tetragonal MgCdPd4Ga2 (space group P4/mmm) by vdW-DF2 (remark: without LO-TO splitting) => maximum zone-center phonon frequency (no LO-TO splitting) 241 cm⁻¹
orthorhombic CsCu2Br3 (space group Cmcm) by DFT (PBEsol) (remark: without LO-TO splitting) => maximum zone-center phonon frequency (no LO-TO splitting) 217 cm⁻¹